First-principles data

r2SCAN, quasi-harmonic to first order predicts that triclinic Be2Al6O11 in P-1 has an average linear CTE at 300 K (r2SCAN) of 6.3 ppm/°C, a mean α_L (r²SCAN, 300–1000 K) of 8.5 ppm/°C, a r2SCAN-calculated mean Grüneisen constant at 300 K of 1.34 and an α_V B_T (300 K, r²SCAN) of 4.10 MPa/K.
r2SCAN+rVV10, quasi-harmonic to first order gives triclinic Na5Nd3Bi2O10 in P-1 an average linear CTE at 300 K (r2SCAN) of 8.3 ppm/°C, a mean α_L (r²SCAN, 300–1000 K) of 8.8 ppm/°C, a r2SCAN-calculated mean Grüneisen constant at 300 K of 0.58 and an α_V B_T (300 K, r²SCAN) of 1.37 MPa/K.
r2SCAN, quasi-harmonic to first order gives orthorhombic Ta3BC2 in Cmcm an average linear CTE at 300 K (r2SCAN) of 5.0 ppm/°C, a mean α_L (r²SCAN, 300–1000 K) of 6.0 ppm/°C, a r2SCAN-calculated mean Grüneisen constant at 300 K of 1.70 and an α_V B_T (300 K, r²SCAN) of 4.61 MPa/K.